Computed values

1. monoclinic Bi2O2(SO4) [C2/c]: r2SCAN hole effective mass m_h* at 2° from [001] 1.3 mₑ, effective hole mass parallel to b 1.6 mₑ, hole effective mass at 2 degrees from the direction perpendicular to the bc plane 3.9 mₑ